Simulation summary

Within HSE06 hybrid DFT, an O vacancy with added H near the interface of amorphous Al2O3 on bixbyite In2O3(001) (4.7 Å into the bixbyite In2O3 from interface 1) (remark: one site in one model; not checked against measurements) is found to have a binding energy (positive if bound) relative to interstitial H 7.3 Å into the bixbyite In2O3 (Fermi level at the CBM of bixbyite In2O3) of 0.42 eV.